We ran r2SCAN on CdZn7O8 [P3m1] and found that its formation energy is -1.56 eV/atom.
When Ba2Te3S [P1] is calculated with HISS (remark: doubtful: the gap is so narrow that the bands may be crossed or inverted), the computed bandgap energy is 0.14 eV.
We ran PBEsol on lithium hydride (LiH) [R3m] (under biaxial strain of -4.5% in the (0001) plane) and found that its energy difference ΔE with respect to the unstrained lattice is 12.26 meV/atom and its direction-averaged in-plane stress σ_ip (positive for tension) is -5.972 GPa.
When LaGdLu2Co4Si4 [Imm2] is calculated with r2SCAN, the volume per atom is 17.8 Å³/atom.